tetragonal CoNiP (cobalt nickel phosphide) (P4/nmm) (ε_biax = +3% in the (100) plane) was studied in HSE06 hybrid DFT (remark: doubtful: the average over energy may be far from the value at the Fermi level itself, and can even change the other way), where its N(E) within ~0.2 eV of E_F equals 0.083 states/eV per atom.